Compound	Symmetry	Case	Functional	Remark	Elastic strain energy [meV per atom]	Mean in-plane stress (negative in compression) [GPa]
Cs4Tl4Te4SeS	P-1	-2.25% biaxial strain in the (001) plane, other dimensions held	GAM	-	4.770	-0.693
CrO$_{12}$W$_3$	Cm, No. 8	ε$_{biax}$ = +3% in the (001) plane	MACE-MPA-0 (machine-learned potential)	-	17.17	5.463
PdSiTe	Pca2$_1$, No. 29	ε$_{biax}$ = +3% in the (100) plane	PBEsol	-	21.93	5.498
BCFeHf	P4/nmm, No. 129	ε$_{biax}$ = +4.5% in the (001) plane	PBEsol	not the ground state	61.41	18.97
zinc-blende InSb	F-43m	-0.8% biaxial strain in the (110) plane	PET-MAD-S 1.6 (machine-learned potential)	-	1.117	-0.671
MgZnO2	C2/m	+3% biaxial strain in the (001) plane	rigid-ion Morse (force field)	-	17.49	9.537
Gd2BiO2	I4/mmm	+2% biaxial strain in the (001) plane	CHGNet 0.3.0 (machine-learned potential)	-	6.639	2.389
Hg$_3$PbSSe$_3$	P3m1, No. 156	ε$_{biax}$ = -1.5% in the (0001) plane	r2SCAN	-	3.214	-1.096